{"compound": "3-hexyne adsorbed on bare Co(0001)", "system": "coverage 0.68 per nm², intact", "method": "rev-vdW-DF2", "d_min(C_ads-Co_surf) [angstrom]": 2.02}
{"compound": "CH3N(C)CH3 adsorbed on Al/Co-terminated CoAl(110)", "method": "rev-vdW-DF2", "d_min(C–Co), adsorbate C to surface Co [angstrom]": 1.86, "d_min(C–Al), adsorbate C to surface Al [angstrom]": 2.44, "longest intra-adsorbate C-N bond length [angstrom]": 1.46}